DFT results

Within r2SCAN+D3(BJ), Zr<sub>2</sub>TaSe<sub>5</sub>Te (space group #8) is found to have a formation energy from the elements of -1.24 eV atom⁻¹. Within hybrid DFT (HSE06), IrInO<sub>4</sub> (iridium indium oxide) (space group #13) (remark: doubtful: it includes the strain energy of another functional's geometry) is found to have a formation energy from the elements of -0.89 eV atom⁻¹. Within DFT (r2SCAN), the Mg-Sc-Pd-Pt compound MgScPd<sub>5</sub>Pt (space group #24) is found to have a formation energy from the elements of -0.71 eV atom⁻¹. HfZrNbVN<sub>4</sub> (space group #1) was studied in SOGGA, where its formation energy from the elements equals -1.58 eV atom⁻¹. Within hybrid DFT (HSE06), Y3RhAl3Sn2 (space group P-62m) (remark: doubtful: it includes the strain energy of another functional's geometry) is found to have a formation energy from the elements of -0.91 eV atom⁻¹. Within DFT (PBEsol), CdHgZn<sub>3</sub>Se<sub>5</sub> (cadmium mercury zinc selenide) (space group #44) is found to have a formation energy from the elements of -0.53 eV atom⁻¹. Within DFT (r2SCAN), AgCuO2 (space group P21/c) is found to have a formation energy from the elements of -0.49 eV atom⁻¹. Nb2Co7 (space group C2/m) was studied in DFT (PBEsol), where its formation energy from the elements equals -0.14 eV atom⁻¹. Ti2Pt2AlSb (space group I-42d) was studied in hybrid DFT (HSE06), where its formation energy from the elements equals -1.07 eV atom⁻¹. the Ag-Zn-Ga compound Ag<sub>6</sub>ZnGa<sub>5</sub> (space group #12) was studied in DFT (PBEsol), where its formation energy from the elements equals -0.03 eV atom⁻¹. PdAu12In6 (space group R-3) was studied in r2SCAN+SOC, where its formation energy from the elements equals -0.16 eV atom⁻¹. Sr2Sb2O7 (space group Cmcm) was studied in AM05 (remark: doubtful: it includes the strain energy of another functional's geometry), where its formation energy from the elements equals -1.91 eV atom⁻¹. Ca2PtRhSi2 (space group P21/m) was studied in DFT (LDA) (remark: doubtful: it includes the strain energy of another functional's geometry), where its formation energy from the elements equals -0.89 eV atom⁻¹. Cs<sub>2</sub>TeCl<sub>4</sub>Br<sub>2</sub> (space group #139) was studied in OFR2 (remark: doubtful: it includes the strain energy of another functional's geometry), where its formation energy from the elements equals -1.40 eV atom⁻¹. Within hybrid DFT (HSE06), Pb<sub>4</sub>Sn<sub>2</sub>S<sub>2</sub>Te<sub>3</sub>Se (space group #8) is found to have a formation energy from the elements of -0.43 eV atom⁻¹. Within DFT (r2SCAN), Cu3AgCd2Ge2Se4Te4 (space group P1) is found to have a formation energy from the elements of -0.30 eV atom⁻¹. Within DFT (PBEsol), ordered Mg<sub>0.5</sub>Zn<sub>0.5</sub>O (space group #59) is found to have a formation energy from the elements of -2.11 eV atom⁻¹. ZnSnSb2 (space group I-42d) was studied in WC, where its formation energy from the elements equals -0.02 eV atom⁻¹. Cu4MoW3O14 (space group P1) was studied in DFT (r2SCAN), where its formation energy from the elements equals -1.73 eV atom⁻¹. Within PET-OMAD-S (machine-learned potential), In<sub>5</sub>NAs<sub>3</sub>Sb (space group #160) is found to have a formation energy from the elements of 0.03 eV atom⁻¹. Within DFT (r2SCAN), Fe<sub>2</sub>As<sub>2</sub>SbP (space group #12) is found to have a formation energy from the elements of -0.09 eV atom⁻¹. Within hybrid DFT (HSE06), Ti<sub>2</sub>WSi<sub>2</sub> (titanium tungsten silicide) (space group #127) is found to have a formation energy from the elements of -0.74 eV atom⁻¹. Within AM05, the V-Zn-Pt compound VZn<sub>3</sub>Pt<sub>5</sub> (space group #44) (remark: doubtful: it includes the strain energy of another functional's geometry) is found to have a formation energy from the elements of -0.39 eV atom⁻¹. Ba2AgZn3Sb4 (space group P-4m2) was studied in PET-OMat-S (machine-learned potential), where its formation energy from the elements equals -0.48 eV atom⁻¹. Within DFT (r2SCAN), the Sc-Pd-Pb compound Sc<sub>2</sub>Pd<sub>2</sub>Pb (space group #127) is found to have a formation energy from the elements of -0.83 eV atom⁻¹. Ti<sub>2</sub>V<sub>2</sub>C<sub>3</sub> (titanium vanadium carbide) (space group #12) was studied in DFT (PBEsol), where its formation energy from the elements equals -0.77 eV atom⁻¹. Within hybrid DFT (HSE06), Ru2CoNiAl4 (space group I4/mmm) (remark: doubtful: it includes the strain energy of another functional's geometry) is found to have a formation energy from the elements of -0.73 eV atom⁻¹. Within DFT (PBEsol), Y<sub>2</sub>Cr<sub>3</sub>FeCo<sub>2</sub>C<sub>2</sub> (space group #69) (remark: not the ground state) is found to have a formation energy from the elements of 0.06 eV atom⁻¹. Rb2KV3Cl18 (space group Imm2) was studied in DFT (r2SCAN) (remark: doubtful: it includes the strain energy of another functional's geometry), where its formation energy from the elements equals -1.46 eV atom⁻¹. Within DFT (r2SCAN), the Ba-Zn-In compound BaZnIn (space group #12) (remark: doubtful: it includes the strain energy of another functional's geometry) is found to have a formation energy from the elements of -0.40 eV atom⁻¹. CaLaSi2 (space group Cmcm) was studied in optB86b-vdW (remark: doubtful: it includes the strain energy of another functional's geometry), where its formation energy from the elements equals -0.67 eV atom⁻¹. Within r2SCAN+D3(BJ), Zr<sub>2</sub>SSe<sub>2</sub>Te (space group #8) is found to have a formation energy from the elements of -1.51 eV atom⁻¹.